Computed values

a-InGaZnO (In:Ga:Zn = 5:1:3), O atom (bonded to 4 In; 3.47 Å from the defect) at an O vacancy (charge +2; the missing O was bonded to 2 In and 2 Zn; nearest metals Zn at 1.8 Å, Zn at 2.0 Å, In at 2.4 Å, In at 2.4 Å and Ga at 3.1 Å); r²SCAN (remark: not checked against measurements; a learned potential made the glass; includes a lasting rearrangement of the glass; without the cell's charged background, about 0.2 eV higher per unit of positive charge; with the core hole its sign may differ); ΔE_B(O 1s, initial state) with respect to the pristine-film O average: 0.05 eV; initial-state chemical shift of the O 1s XPS binding energy from the same atom's defect-free value: 0.03 eV
a-InGaZnO (In:Ga:Zn = 10:1:1), O atom (bonded to 3 In and 1 Zn; 3.52 Å from the defect) at interstitial H (charge -1; as a hydroxyl; nearest metals In at 2.4 Å, In at 2.5 Å, In at 2.7 Å, In at 2.9 Å and Ga at 3.2 Å); r²SCAN (remark: not checked against measurements; a learned potential made the glass; it may ionize in a larger cell; metals trap two of the electrons, and in HSE06 such forms are almost never as stable as charge +1; includes a lasting rearrangement of the glass; without the cell's charged background, about 0.2 eV higher per unit of positive charge; with the core hole its sign may differ); ΔE_B(O 1s, initial state) with respect to the pristine-film O average: 0.65 eV; initial-state chemical shift of the O 1s XPS binding energy from the same atom's defect-free value: 0.22 eV
non-crystalline In-Zn oxide of metal composition In:Zn = 1:5, O atom (bonded to 2 In and 2 Zn; 2.86 Å from the defect) at an O vacancy (charge +2; the missing O was bonded to 4 Zn; nearest metals Zn at 2.2 Å, Zn at 2.2 Å, Zn at 2.3 Å, Zn at 2.6 Å and In at 2.9 Å); r²SCAN (remark: not checked against measurements; a learned potential made the glass; without the cell's charged background, about 0.2 eV higher per unit of positive charge; with the core hole its sign may differ); ΔE_B(O 1s, initial state) with respect to the pristine-film O average: 0.01 eV; initial-state chemical shift of the O 1s XPS binding energy from the same atom's defect-free value: 0.05 eV
non-crystalline Ga-Zn oxide of metal composition Ga:Zn = 1:1, O atom (bonded to 2 Ga and 1 Zn; 3.28 Å from the defect) at an O vacancy holding one H (charge -1; as H on metal; the missing O was bonded to 2 Ga and 2 Zn; nearest metals Ga at 1.7 Å, Zn at 2.1 Å, Ga at 2.3 Å, Zn at 2.4 Å and Zn at 2.8 Å); r²SCAN (remark: not checked against measurements; a learned potential made the glass; it may ionize in a larger cell; metals trap two of the electrons; without the cell's charged background, about 0.2 eV higher per unit of positive charge; with the core hole its sign may differ); ΔE_B(O 1s, initial state) with respect to the pristine-film O average: -0.28 eV; initial-state chemical shift of the O 1s XPS binding energy from the same atom's defect-free value: 0.00 eV
amorphous Ga-Zn oxide (Ga:Zn = 5:1), O atom (bonded to 2 Ga and 1 Zn; to 3 Ga and 1 Zn without the defect; 3.49 Å from the defect) at an O vacancy holding two H (charge +2; as one H on metal and a hydroxyl; the missing O was bonded to 3 Ga; nearest metals Ga at 1.9 Å, Ga at 2.0 Å, Ga at 2.1 Å, Zn at 3.0 Å and Ga at 3.1 Å); r²SCAN (remark: not checked against measurements; a learned potential made the glass; without the cell's charged background, about 0.2 eV higher per unit of positive charge; with the core hole its sign may differ); ΔE_B(O 1s, initial state) with respect to the pristine-film O average: -0.22 eV; initial-state chemical shift of the O 1s XPS binding energy from the same atom's defect-free value: -0.28 eV
amorphous In-Ga oxide (In:Ga = 1:2), O atom (bonded to 2 In and 1 Ga; 3.95 Å from the defect) at interstitial H (charge +1; as a hydroxyl; nearest metals Ga at 2.5 Å, Ga at 2.7 Å, Ga at 2.7 Å, In at 2.7 Å and Ga at 3.3 Å); r²SCAN (remark: not checked against measurements; a learned potential made the glass; without the cell's charged background, about 0.2 eV higher per unit of positive charge; with the core hole its sign may differ); ΔE_B(O 1s, initial state) with respect to the pristine-film O average: -0.54 eV; initial-state chemical shift of the O 1s XPS binding energy from the same atom's defect-free value: 0.04 eV
a-InGaZnO (In:Ga:Zn = 2:1:3), O atom (bonded to 1 In and 2 Ga; 3.38 Å from the defect) at an O vacancy holding one H (charge +1; as H on metal; the missing O was bonded to 3 In; nearest metals In at 2.1 Å, In at 2.2 Å, In at 2.6 Å, Ga at 2.7 Å and Ga at 3.2 Å); r²SCAN (remark: not checked against measurements; a learned potential made the glass; without the cell's charged background, about 0.2 eV higher per unit of positive charge; with the core hole its sign may differ); ΔE_B(O 1s, initial state) with respect to the pristine-film O average: 0.00 eV; initial-state chemical shift of the O 1s XPS binding energy from the same atom's defect-free value: 0.12 eV
amorphous Ga2O3, O atom (bonded to 3 Ga; 2.93 Å from the defect) at an O vacancy holding one H (charge +1; as H on metal; the missing O was bonded to 3 Ga; nearest metals Ga at 1.9 Å, Ga at 1.9 Å, Ga at 2.2 Å, Ga at 3.2 Å and Ga at 3.4 Å); r²SCAN (remark: not checked against measurements; a learned potential made the glass; without the cell's charged background, about 0.2 eV higher per unit of positive charge; with the core hole its sign may differ); ΔE_B(O 1s, initial state) with respect to the pristine-film O average: 0.59 eV; initial-state chemical shift of the O 1s XPS binding energy from the same atom's defect-free value: 0.12 eV
non-crystalline In-Ga oxide of metal composition In:Ga = 2:1, O atom (bonded to 3 In and 1 Ga; 2.80 Å from the defect) at an O vacancy holding two H (charge +2; as one H on metal and a hydroxyl; the missing O was bonded to 2 In and 1 Ga; nearest metals Ga at 1.9 Å, In at 2.2 Å, In at 2.2 Å, In at 3.4 Å and In at 3.7 Å); r²SCAN (remark: not checked against measurements; a learned potential made the glass; without the cell's charged background, about 0.2 eV higher per unit of positive charge; with the core hole its sign may differ); ΔE_B(O 1s, initial state) with respect to the pristine-film O average: 0.65 eV; initial-state chemical shift of the O 1s XPS binding energy from the same atom's defect-free value: 0.15 eV
non-crystalline In-Ga oxide of metal composition In:Ga = 3:1, O atom (bonded to 3 In; 1.71 Å from the defect) at an O vacancy holding two H (charge +2; as one H on metal and a hydroxyl; the missing O was bonded to 3 In and 1 Ga; nearest metals Ga at 2.0 Å, In at 2.1 Å, In at 2.2 Å, In at 2.4 Å and In at 3.6 Å); r²SCAN (remark: not checked against measurements; a learned potential made the glass; without the cell's charged background, about 0.2 eV higher per unit of positive charge; with the core hole its sign may differ); ΔE_B(O 1s, initial state) with respect to the pristine-film O average: 0.16 eV; initial-state chemical shift of the O 1s XPS binding energy from the same atom's defect-free value: 0.46 eV
amorphous In-Zn oxide (In:Zn = 1:2), O atom (bonded to 1 In and 3 Zn; to 1 In and 2 Zn without the defect; 3.61 Å from the defect) at an O vacancy with two H 4.1 and 4.2 Å away (charge 0; as two H on metals; the missing O was bonded to 4 In; the metals nearest to the vacant site are In at 2.3 Å, In at 2.6 Å, In at 2.6 Å, In at 2.8 Å and Zn at 3.0 Å); r²SCAN (remark: not checked against measurements; a learned potential made the glass; with the core hole its sign may differ); ΔE_B(O 1s, initial state) with respect to the pristine-film O average: 0.50 eV; initial-state chemical shift of the O 1s XPS binding energy from the same atom's defect-free value: 0.44 eV
amorphous In-Zn oxide (In:Zn = 1:1), O atom (bonded to 1 In and 2 Zn; to 2 In and 2 Zn without the defect; 2.90 Å from the defect) at an O vacancy (charge 0; the missing O was bonded to 1 In and 2 Zn; nearest metals In at 1.2 Å, Zn at 1.8 Å, Zn at 1.8 Å, In at 3.4 Å and Zn at 3.5 Å); r²SCAN (remark: not checked against measurements; a learned potential made the glass; with the core hole its sign may differ); ΔE_B(O 1s, initial state) with respect to the pristine-film O average: -0.37 eV; initial-state chemical shift of the O 1s XPS binding energy from the same atom's defect-free value: -0.42 eV